Computed values

Q: What does r2SCAN on HSE06 geometries give for the Ge_Zr–Mg_Zr pair in baddeleyite (zirconia) (charge -1, spin 1/2, about C1 symmetry, nucleus: Zr with 7 O at 2.09 to 2.21 Å, 3.12 Å from the atom with the most spin) (remark: this charge is never the stable one)?
A: The ⁹¹Zr quadrupole coupling constant CQ is -22.9 MHz and the ∫(ρ↑ − ρ↓) dV over the atom's Voronoi cell is -0.005 electrons.